Computed values

At the rev-vdW-DF2 level, HCN* → CN* + H* on the Al-terminated RuAl(100) surface (remark: not checked against measurements) shows a reaction energy with each species adsorbed separately of 0.18 eV.
According to GGA-PBEsol, Si-doped polar orthorhombic ZrO2 (Pca2₁) with Si on 6.25% of cation sites (0 GPa, one Zr30Si2O64 quasirandom supercell, spatially uniform +P to −P switching, cross-plane oxygen motion through Pbcm) (remark: not checked against measurements) has an energy barrier to polarisation reversal, ΔE_b of 169.5 meV per formula unit, a ΔE between final and initial polarization states, E_final − E_initial, with dopants kept on their original sites of 0.1 meV per formula unit and a spontaneous polarization P_s (half the switched charge along c) of 79.0 μC/cm2.